First-principles data

Task: estimate the r²SCAN result for Pd$_{2}$PtSn$_{4}$ (C2/m, no. 12) (remark: doubtful: it includes the strain energy of another functional's geometry).
Answer: energy of mixing from Pt3Sn4 and Pd3Sn4 in the R-3m structure 0.617 meV/atom